Calculated properties

At the RPBE level, Si substituting for Co at the coincidence interface of B20 CoSi(001) with Ta-terminated WC-type TaN(0001) (antisite areal density 1/1.54 nm⁻², 8:21 coincidence-site supercell, twisted by 0°, with -0.5% and -1.5% strain on TaN) (remark: the same calculation in r2SCAN missed its lab check; an idealized interface, with no sites tried inside the TaN; the interface was relaxed in a higher electronic state; the host has moments that may be an artifact; the conductor would break within itself first) shows a Rice–Wang ΔW_sep per antisite atom, antisite on the TaN fracture surface (negative = embrittling) of -0.85 eV. At the r2SCAN meta-GGA level, substitutional Si on Co sites at the CoSi(001)/TiN(111) interface (B20 CoSi, N-terminated TiN) (antisite areal density 1/1.15 nm⁻², 6:15 coincidence-site supercell, twisted by 0°, with 1.5% and -2.4% strain on TiN) (remark: this method missed its lab check; an idealized interface, with no sites tried inside the TiN; may not be fully relaxed; the host has moments that may be an artifact; the interface was relaxed in a higher electronic state) shows a Rice–Wang ΔW_sep per antisite atom, antisite on the TiN fracture surface (negative = embrittling) of -0.98 eV and a change in work of separation normalised per unit area, antisite on the TiN fracture surface of -0.14 J/m^2. According to r2SCAN meta-GGA, Si substituting for Co at the coincidence interface of Si-terminated CoSi2(111) with Ti(0001) (one antisite atom in 0.86 nm², cells matched 7:12 at the surfaces, in-plane twist 10.9°, Ti strains -2.2% and -2.2%) (remark: this method missed its lab check; an idealized interface, with no sites tried inside the Ti; the partner has distorted; the fracture surfaces are metastable; the host has moments that may be an artifact; the interface was relaxed in a higher electronic state; the conductor would break within itself first) has a Rice–Wang ΔW_sep per antisite atom, antisite on the CoSi2 fracture surface (negative = embrittling) of -1.29 eV and a change in work of separation normalised per unit area, antisite on the CoSi2 fracture surface of -0.24 J/m^2. At the RPBE level, Al substituting for Cu at the (112)[1-10] symmetric tilt grain boundary in θ-CuAl2 (one antisite atom per 0.83 nm²) (remark: not checked against measurements; the fracture surfaces are metastable) shows a Rice-Wang change in cleavage energy per antisite atom, negative when the antisite atom embrittles, with the atom kept in the surface site it has on cleavage of -0.19 eV.